Computed values

crystal  symmetry  functional  bulk modulus B [GPa]
CaAs2O6  P-31m  PET-OMat-S (machine-learned potential)  116
silver lithium tantalum oxide (AgLiTa2O6)  R3  MACE-MPA-0 (machine-learned potential)  112